First-principles data

Compound; Symmetry; Case; Functional; Remark; Energy relative to the P3m1 structure [meV/atom]
2H-SiC; P63mc; started as wurtzite; DFT (LDA); doubtful: it includes the strain energy of another functional's geometry; 2.39